Within r²SCAN, the (210) surface plane of ScAlN$_2$ (Pna2$_1$) is found to have a γ$_{surf}$ of 1.89 J/m^2.
Within r²SCAN, the (130) surface plane of BaPdS$_2$ (Cmcm) is found to have a γ$_{surf}$ of 0.56 J/m^2.
Within r²SCAN, the (10-12) surface plane of Zr$_7$Pd$_3$ (P6$_3$mc) is found to have a γ$_{surf}$ of 1.69 J/m^2.
Within r²SCAN, the (211) surface plane of Ca$_2$ZnAsN (P4/mmm) is found to have a γ$_{surf}$ of 0.91 J/m^2.
The (20-23) surface plane of YHgIn (P6$_3$mc) was studied in r²SCAN, where its γ$_{surf}$ equals 1.12 J/m^2.
Within r²SCAN, the (101) surface plane of ZrMn$_4$Al$_8$ (I4/mmm) is found to have a γ$_{surf}$ of 1.72 J/m^2.
The (301) surface plane of Nb$_8$Re (I4/mmm) was studied in r²SCAN, where its γ$_{surf}$ equals 2.39 J/m^2.
Within r²SCAN, the (103) surface of LiGd4Pd2Sb (I4/mcm) is found to have a γ$_{surf}$ of 1.02 J/m^2.
Within r2SCAN+rVV10, the (100) surface plane of Ga$_8$AsP$_7$Se$_{32}$ (I222) is found to have a γ$_{surf}$ of 0.45 J/m^2.
Within r²SCAN, the (112) surface plane of Zr$_3$TaN$_2$ (Cmcm) is found to have a γ$_{surf}$ of 2.36 J/m^2.
Within r2SCAN+rVV10, the (11-2) surface plane of Ag$_2$TeSe$_3$ (Cc) is found to have a γ$_{surf}$ of 0.45 J/m^2.
The (111) surface plane of HfTiW$_4$ (F-43m) was studied in r²SCAN, where its γ$_{surf}$ equals 3.31 J/m^2.
The (130) surface plane of Zn$_5$Al$_7$ (Pmm2) was studied in r²SCAN, where its γ$_{surf}$ equals 0.78 J/m^2.
The (120) surface plane of TiBe$_8$Sn$_7$As$_{12}$P$_4$ (P1) was studied in r²SCAN (remark: may be polar), where its γ$_{surf}$ equals 0.94 J/m^2.
The (001) surface plane of SrPd$_2$Ga$_2$ (P4/nmm) was studied in r²SCAN, where its γ$_{surf}$ equals 1.02 J/m^2.
The (100) surface plane of Ba$_2$HfTiO$_6$ (Fm-3m) was studied in r²SCAN, where its γ$_{surf}$ equals 1.20 J/m^2.
The (110) surface plane of V$_6$CoPd (Pm-3) was studied in r²SCAN, where its γ$_{surf}$ equals 2.82 J/m^2.
The (0001) surface plane of SrGa$_2$ (strontium digallide) (P6/mmm) was studied in r2SCAN+rVV10, where its γ$_{surf}$ equals 1.20 J/m^2.
Within r²SCAN, the (01-12) surface plane of Mn$_3$FeSi$_4$ (R3) is found to have a γ$_{surf}$ of 1.86 J/m^2.
The (111) surface plane of Nb$_4$ZnSi (P4/mcc) was studied in r²SCAN, where its γ$_{surf}$ equals 2.48 J/m^2.
Within r²SCAN, the (110) surface plane of Si$_2$BP (I-42d) is found to have a γ$_{surf}$ of 1.90 J/m^2.
Within r²SCAN, the (001) surface of Zr5Mo (C2/m) is found to have a γ$_{surf}$ of 1.61 J/m^2.
The (10-12) surface plane of AgRhO$_2$ (P6$_3$/mmc) was studied in r2SCAN+U+rVV10, where its γ$_{surf}$ equals 1.67 J/m^2.
The (011) surface plane of Cu$_4$Te$_3$Se (Pmn2$_1$) was studied in r²SCAN, where its γ$_{surf}$ equals 0.24 J/m^2.